[r2SCAN, quasi-harmonic to first order] B3 aluminum monophosphide: thermal expansion along c at 300 K by r2SCAN = 3.5 10⁻⁶/K; vs lab value: linear thermal expansion coefficient = 4.5 10⁻⁶/K (zinc blende)